Simulation summary

## Fe4PdNi7 (space group P-1), (001) surface, 12.3 Å film
HSE06 results
density of states within about 0.2 eV of the Fermi level: 0.251 states/eV per atom
spin polarisation near the Fermi level: -21.43 %
largest spin moment on one atom: 3.491 μB

## HfZrGa2 (space group I-4m2)
r2SCAN+rVV10 results
density of states within about 0.2 eV of the Fermi level: 0.459 states/eV per atom

## (11-20)-oriented Cu3Ni surface (space group P-6m2, hexagonal), 7.5 Å slab
r²SCAN results
density of states within about 0.2 eV of the Fermi level: 0.497 states/eV per atom
spin polarisation near the Fermi level: -17.35 %
largest spin moment on one atom: 0.653 μB

## CoRuY2, thin film exposing the (110) face, approximately 7 Å thick, with Pt on the outermost Co sites
PBEsol results
density of states within about 0.2 eV of the Fermi level: 0.793 states/eV per atom
largest spin moment on one atom: 0.629 μB